First-principles data

[GW (G0W0@r2SCAN)] HgC10N2H8Br2 (space group Cmmm): calculated minimum vertical gap between the valence and conduction bands = 4.10 eV, Z(VBM) = 0.78, QP renormalization factor Z_CBM = 0.79, bandgap calculated with spin–orbit coupling (SOC) = 3.70 eV, calculated min. direct gap (incl. SOC) = 4.03 eV
[r2SCAN+rVV10] ordered Rb1.5Na0.5PaTe3 (space group C2/m, monoclinic): calculated energy band gap = 0.9 eV